First-principles data

When the Ru (10-11) GB with O at both interstitial site 2 and the small-volume substitutional site is calculated with r2SCAN (VASP, on a learned potential's structure, cutoff ev: 450, grain ang: 15, mesh ang: 45, relaxed ang: 10, semicore: True), the segregation energy per point defect is -1.83 eV and the grain boundary energy (GBE) is -3.85 J/m^2.